First-principles data

Calculations on Hf<sub>6</sub>S<sub>5</sub>Se (P-62m) with DFT-r2SCAN yield a density of 10.46 g/cm³, a mean distance to the nearest neighbour of 2.604 Å, a lattice constant a of 5.808 Å, a lattice constant c of 7.120 Å, a mean distance from Se to its 6 nearest neighbours of 2.683 Å and a mean distance from S to its 6 nearest neighbours of 2.620 Å. With DFT-HSE06, we obtain for CuScW2O8 (C2/c) a density of 7.188 g/cm³, a mean distance to the nearest neighbour of 1.870 Å, a lattice constant a of 9.626 Å, a lattice constant b of 11.73 Å, a lattice constant c of 4.945 Å and a β of the conventional cell of 90.73 °. Calculations on PdPtZr<sub>4</sub> (P4/mmm) with DFT-r2SCAN yield a density of 9.223 g/cm³, a mean distance to the nearest neighbour of 2.898 Å, a lattice constant a of 3.352 Å, a lattice constant c of 10.68 Å and a mean distance from the Pt site to its 12 nearest neighbours of 3.043 Å. In the lab, Cu2HgSiS4 (wurtz-stannite, Pmn21) shows a density of 5.218 g/cm³ (300 K, X-ray). Calculations on Cu2HgSiS4 (Pc) with DFT-HSE06 yield a density of 5.120 g/cm³, a mean distance to the nearest neighbour of 2.235 Å, a lattice constant a of 6.303 Å, a lattice constant b of 6.604 Å, a lattice constant c of 9.819 Å and a β of the conventional cell of 129.8 °. With DFT-r2SCAN, we obtain for SeTeZr<sub>2</sub> (Imma) a density of 6.443 g/cm³, a mean distance to the nearest neighbour of 2.810 Å, a lattice constant a of 5.213 Å, a lattice constant b of 5.246 Å, a lattice constant c of 14.66 Å and a mean distance from Se to its 6 nearest neighbours of 2.936 Å. Calculations on AuSi2P3 (Imm2) with DFT-r2SCAN yield a density of 5.016 g/cm³, a mean distance to the nearest neighbour of 2.260 Å, a lattice constant a of 3.738 Å, a lattice constant b of 11.24 Å, a lattice constant c of 5.455 Å and a mean distance from the Au site to its 4 nearest neighbours of 2.419 Å. Calculations on HSbSi (R3m) with r²SCAN+D3(BJ) yield a density of 3.639 g/cm³, a mean distance to the nearest neighbour of 1.853 Å, a lattice constant a of 3.998 Å and a mean distance from the Sb site to its 3 nearest neighbours of 2.587 Å. With DFT-PBEsol, we obtain for Cr2MoMn (R-3m) (remark: doubtful) a density of 8.706 g/cm³, a mean distance to the nearest neighbour of 2.508 Å, a lattice constant a of 4.097 Å, a lattice constant c of 10.03 Å and a mean distance from the Mn site to its 8 nearest neighbours of 2.509 Å.